DFT results

formula	space group	system	theory	remark	result
Ga3AsSb2	No. 156	at 6 GPa	DFT-HSE06	doubtful	calculated E_g (direct) 0.287 eV
MgHg2Te3	No. 36	-	DFT-HSE06	-	calculated E_g (direct) 1.089 eV
Cu2Sc2STe3	No. 5	+0.5% biaxial strain in the (100) plane	r2SCANh+SOC	-	calculated E_g (direct) 1.078 eV; E_strain 0.353 meV per atom; avg. in-plane stress (+ = tension) 0.470 GPa
pyroxene-type BiGaO3	-	-1.2% uniaxial strain along [001]	DD-r2SCANH	-	calculated E_g (direct) 3.880 eV
Rb2TlGaSe6	No. 8	on the lattice of K2TlGaSe6	DFT-PBEsol	doubtful: the gap is so narrow that the bands may be crossed or inverted	calculated E_g (direct) 0.265 eV
NaZnCl3	No. 148	on the lattice of NaMnCl3	DFT-HSE06	-	calculated E_g (direct) 5.453 eV
ordered Ge0.5Si0.5O2	No. 14	-	DFT-r2SCAN	-	calculated E_g (direct) 3.987 eV
GaAl2Sb3	No. 119	at 0.5 GPa	PBEsol+D3(BJ)	-	calculated E_g (direct) 0.720 eV